Calculated properties

| Formula | Symmetry | System | Theory | Remark | Result |
|---|---|---|---|---|---|
| formation of the Hf(O)H⁺/H⁻ ion pair (cation rearranged) in electron collisions with free Hf(O)H2 molecules | - | - | PBE0-D3(BJ)//ωB97X-D3(BJ) | not checked against measurements | Eth (thermochemical, 0 K) 9.59 eV |
| Al(C2H5)2(ads) + Ti(CH3)Cl3(ads) → Al(C2H5)2Cl(ads) + Ti(CH3)Cl2(ads) on Al-terminated γ-TiAl(110) | - | - | harmonic transition-state theory on rev-vdW-DF2 | this method missed its lab check on barriers; a reactant or product has no intact minimum | log10(k_rev/s⁻¹) at 300 °C, per site at unit coverages 9.5 |
| a-Si3N4 surface bearing 4.3 NH2 groups and 4.3 NH groups per nm² | - | reaction ZrCl4 → ZrCl3* + Cl*, 1.16 nm² of surface per supercell | rev-vdW-DF2//r²SCAN+rVV10 | not checked against measurements; its edge-sharing tetrahedra may be unusually reactive; one patch of a glass that a learned potential made; other bonds change too; the slab has a lower form | final-state energy with products adsorbed, relative to reactants at infinite separation -1.79 eV |
| gaseous Hf(NH2)3(NMe2) | - | name: triamido(dimethylamido)hafnium | ωB97M-V//ωB97X-D3(BJ) | - | N 2p character of the vertically ionized orbital 70 %; H 1s character of the vertically ionized orbital 18 %; Hf 5d character of the vertically ionized orbital 7 %; root-mean-square radius of the orbital emptied on vertical ionisation 1.6 angstrom |
| the reaction cyclo[CH2CH2CH2CH2CH2]* → cyclo[CH2CH2CH2CH2CH]* + H* on Si-terminated TiSi(210) (axes b < c < a) | - | - | optB88-vdW//rev-vdW-DF2 | the same calculation in rev-vdW-DF2 missed its lab check | activation energy from the adsorbed reactant 1.05 eV; saddle-point energy with respect to the gaseous reactant 0.42 eV |
| w-Al0.75Sc0.25N:Ga with Ga at 16.7% of cation sites | - | (0001) film with εxx = εyy = -3% in the film plane, one Al28Sc12Ga8N48 SQS supercell, all dipoles reversed together via the layered hexagonal structure | LDA | - | spontaneous polarisation along c, taken as half the switched charge 137.4 μC/cm2 |
| Ir | Fm-3m | open step along [11-2] on the (111) surface, unreconstructed, one layer high, from the vicinal (243) surface with terraces 8.1 Å wide, for the Ir atom with 6 neighbours within 3.25 Å | PBEsol | - | z − z_bulk (z along the outward normal of the vicinal surface) -0.18 angstrom; mean signed deviation of bond lengths from their bulk values -3.3 %; centre of the occupied d band (εd − EF) -2.77 eV |
| ZrO2 (monoclinic, P21/c) | - | pinned to the (011) surface mesh of the polar phase at 0% biaxial strain, own lowest-energy film orientation | PBEsol | not checked against measurements | minimum pseudocubic lattice parameter 5.107 angstrom; intermediate edge length of the pseudocubic cell 5.257 angstrom; maximum pseudocubic lattice parameter 5.405 angstrom |
| parallel bilayer of GaSe-type AlTe on InSe in AbbA BccB stacking | - | anion positions in capital letters, lowest plane first, strained to remove the lattice mismatch | HSE06 on r²SCAN+rVV10 geometries | not checked against measurements | calculated E_gap 1.66 eV |
| rutile TiO2 with 1 Y for Ti and 1 P for Ti in 8 formula units | - | lowest arrangement found, stress-free, space group P1, the ideal rutile cell's axes a ≤ b, single domain at 0 K and fixed strain | PBEsol | the same calculation in r2SCAN+rVV10 missed its lab check; the cell is polar, so this may be a frozen ferroelectric's response; undoped rutile TiO2 comes out much too soft | εr along b between E = −1 and +1 MV/cm 52.2; induced dipole moment per unit volume along b at 1 MV/cm (dielectrically stiffer sense) 4.47 μC/cm2; volumetric capacitive energy density at 1 MV cm⁻¹ along b, for the field sign giving the smaller induced polarization 2.22 J/cm³; induced polarisation along the b axis at 1 MV/cm (softer polarity) 4.60 μC/cm2; stored energy density at 1 MV/cm along the b axis for the softer field polarity 2.31 J/cm³ |
| (11-20) slab in vacuum with 10 cation layers cleaved from bulk wurtzite ZnO (space group P6_3mc) | - | after adsorption of 4 H2O per 29 Å² on each of the two surfaces | r²SCAN+rVV10 | not checked against measurements | mean nearest-neighbor cation–anion distance in cation layer 1 from the surface (two-face average) 2.005 angstrom; mean nearest-neighbor cation–anion distance in cation layer 2 from the surface (two-face average) 1.964 angstrom; mean nearest-neighbor cation–anion distance in cation layer 3 from the surface (two-face average) 1.972 angstrom; mean nearest-neighbor cation–anion distance in cation layer 4 from the surface (two-face average) 1.968 angstrom; mean nearest-neighbor cation–anion distance in cation layer 5 from the surface (two-face average) 1.970 angstrom |
| aqueous species Bi(C5H7O2)(H2O)6²⁺ | - | square antiprismatic, singlet, ligand bound by 2 carbonyl O; ligand, in any protonation state: acetylacetonate | B3LYP-D4/C-PCM with no outer waters | - | shortest bond length from Bi to the ligand's carbonyl O 2.290 Å; longest bond length from Bi to the ligand's carbonyl O 2.317 Å; minimum Bi–O(H2O) bond distance 2.520 angstrom; greatest bismuth–oxygen bond length to an aqua ligand 2.731 angstrom |
| gaseous AuMe3 | - | name: trimethylgold | binary-encounter-Bethe (BEB) theory on Hartree-Fock orbitals with an ωB97M-V threshold | not checked against measurements; Hartree-Fock's electronic state may differ from DFT's | total electron-impact ionization cross section at 10 eV 0.261 Å²; total electron-impact ionization cross section at 12 eV 0.700 Å²; total electron-impact ionization cross section at 15 eV 1.90 Å²; total electron-impact ionization cross section at 20 eV 5.18 Å²; total electron-impact ionization cross section at 30 eV 9.88 Å²; total electron-impact ionization cross section at 50 eV 13.8 Å² |
| isolated Zr adatom on C49-type ZrSi2(021) with Si termination | - | lowest-energy displacement pattern found for the top atoms in the termination's own unit cell | RPBE | not checked against measurements; uses lower magnetic states in which it wasn't relaxed | E_f,eff (300 °C, stoichiometric bulk reference) 1.88 eV |
| Ca2N | R-3m | geometry optimized at the r²SCAN level | PBEsol | without dispersion, so weakly bound layers or chains may lie too far apart | ⟨vF⟩ 4.69 ×10⁵ m/s |
| Al diffusion along the coincidence interface of Cu(111) with β-Si3N4(0001) | - | matched at 9:1 surface cells, rotated by 0°, Si3N4 strained by -0.3% and -0.3% | r2SCAN | this method missed its lab check; an idealized interface | ΔE_seg (reference: most stable solute site in bulk Cu, negative = segregation favored) -0.28 eV |
| amorphous In-Ga-Zn oxide (In:Ga:Zn = 2:3:1) | - | Ga atom (neighbours O at 1.87, 1.90, 1.91, 1.98 and 2.05 Å; nearest metal Zn at 2.66 Å), defect-free, quenched sample 2 | HSE06 ΔSCF on r²SCAN geometries | not checked against measurements; a learned potential made the glass | Ga 2p core-level binding energy shift relative to the Ga average in the defect-free film 0.21 eV |
| bare Mo(110) | - | reaction WF5* → WF4* + F* (further dissociation; following WF6 → WF5* + F*; the grafted W is bonded to four Mo of the surface), 1.12 nm² cell | rev-vdW-DF2//r²SCAN+rVV10 | not checked against measurements | reaction energy, E(products) − E(reactants) -0.63 eV |
| isolated neutral V–Pb diatomic system | - | b = 0 trajectory on the lowest electronic state found, as a function of relative translational energy | scalar-relativistic r²SCAN | not checked against measurements; r2SCAN's free V atom has a configuration that isn't the lowest in CCSD(T); lacks spin-orbit coupling, which matters here | minimum approach distance at an energy of 1 eV 2.052 angstrom; minimum approach distance at an energy of 3 eV 1.923 angstrom; minimum approach distance at an energy of 10 eV 1.706 angstrom; minimum approach distance at an energy of 30 eV 1.453 angstrom; minimum approach distance at an energy of 100 eV 1.161 angstrom |
| pristine Ru(0001) | - | surface Ru atom (bonded to 9 Ru, and to C of the adsorbate; level with the adsorbate-free surface's top heavy atom) beside intact adsorbed HCHO, surface coverage 0.99 nm⁻² | r²SCAN ΔSCF on r²SCAN+rVV10 geometries | - | Ru 3d5/2 BE (vs. EF, one-point calibration to experiment) 279.59 eV; ruthenium 3d5/2 core-electron binding energy shift (ΔCEBE) from the same level in the substrate -0.40 eV; initial-state part of BE(Ru 3d5/2) − BE(substrate Ru 3d5/2) -0.38 eV; final-state term of ΔEB(Ru 3d5/2) relative to the substrate peak -0.02 eV |
| N on O's site in amorphous InGaZnO4 (cooled at 3 K/ps) | - | at an O site originally bonded to Ga at 1.84 Å, In at 2.06 Å, In at 2.12 Å | HSE06 | a learned potential made the glass; not checked against measurements, and a related check on crystals missed; the RPA puts such levels lower in energy; one site in one model | transition level ε(+/−) measured down from the CBM 1.00 eV |
| one Al adatom on O/TiN(111) (θ_O = 1 ML, O on the sites of the next N layer) | - | adsorbed without reacting with the surface | RPBE | the same calculation in r2SCAN+rVV10 missed its lab check; an idealized termination | adatom binding energy Eb, free-atom reference (positive = bound) 3.01 eV |
| Ag | Fm-3m | In-Rh pair (In on Ag's site and Rh on Ag's site), 108-site supercell | PBEsol on rescaled r²SCAN geometries | not checked against measurements; only an order of magnitude, with no vibrational entropy | log10 of the equilibrium association constant K = [XY]/([X][Y]) in dilute solution at 100 °C (pair and free-solute concentrations per host atom) 3.7; log10 of the equilibrium association constant K = [XY]/([X][Y]) in dilute solution at 400 °C (pair and free-solute concentrations per host atom) 2.6 |
| tetragonal (P42/nmc) HfO2 with Gd on 6.25% of the cation sites and compensating vacancies on 1.56% of the O sites | - | clamped to the polar phase's (001) plane at -1% biaxial strain, in its own lowest orientation, one quasi-random Hf30Gd2O63 cell | HSE06 on r²SCAN+rVV10 geometries | not checked against measurements; the tetragonal cell is distorted, and is tetragonal only on average; the atoms moved further after the cell was relaxed, which leaves some stress; 4f levels left out | calculated E_gap (counting any defect levels) 6.17 eV |
| breakup of the free negative ion SnFI⁻ into SnF and I⁻ fragments | - | - | ωB97M-V//ωB97X-D3(BJ) | not checked against measurements | E_diss at 0 K 1.32 eV |
| reaction BC* → B* + C* on Al-terminated θ-CuAl2(001) | - | - | RPBE//rev-vdW-DF2 | the saddle has no imaginary mode on a rigid slab; the barrier may be too low, as DFT didn't follow the whole path | activation energy from the adsorbed reactant 1.85 eV |
| gaseous C2F4 | - | name: tetrafluoroethylene | B2GP-PLYP-D3(BJ)//ωB97X-D3(BJ) | the ion is at best metastable | adiabatic electron affinity (EA_a) -0.05 eV |
| AlAs | F-43m | CTB on (111), twin of rotation type, equibiaxial in-plane tensile strain of 2% | LDA on r²SCAN geometries | - | potential energy offset for electrons across the fault, cation-face side minus anion-face side 0.031 eV |
| bare W(110) surface | - | reaction HfCl4 → HfCl3* + Cl* at a full inhibitor layer of bis(dimethylamino)dimethylsilane (bound by SiMe2(NMe2)2 → SiC4H12N* + C2H6N*; 1.3 per nm²), 1.48 nm² of surface per supercell | r²SCAN+rVV10 | not checked against measurements; the inhibitors move aside, over an unknown barrier; the top may be a constrained point on the way into the layer | ΔE‡ relative to the separated reactants -0.29 eV; ΔETS = ETS(with inhibitor) − ETS(without inhibitor), best site on each surface 2.73 eV |
| wurtzite AlN with Si on 6.25% of the cation sites and compensating vacancies on 2.08% of the cation sites | - | stress-free, one quasi-random Al44Si3N48 cell, uniform polarization reversal through the layered hexagonal structure | HSE06 on r²SCAN+rVV10 geometries | - | calculated E_gap (at the transition state) 4.40 eV |
| wurtzite GaN with Zn on 6.25% of the cation sites and compensating vacancies on 2.08% of the N sites | - | cell and ions relaxed to zero stress, one Ga45Zn3N47 SQS cell, single ferroelectric domain | PBEsol | not checked against measurements | stiffness tensor element c11 316 GPa; stiffness tensor element c12 122 GPa; stiffness tensor element c13 89 GPa; stiffness tensor element c33 352 GPa; stiffness tensor element c44 83 GPa |
| isolated neutral Ge–Kr diatomic system | - | b = 0 trajectory on the lowest electronic state found, as a function of relative translational energy | scalar-relativistic MP2 | not checked against measurements | minimum approach distance at an energy of 1 eV 2.275 angstrom; minimum approach distance at an energy of 3 eV 2.001 angstrom; minimum approach distance at an energy of 10 eV 1.682 angstrom; minimum approach distance at an energy of 30 eV 1.393 angstrom; minimum approach distance at an energy of 100 eV 1.081 angstrom; minimum approach distance at an energy of 300 eV 0.827 angstrom |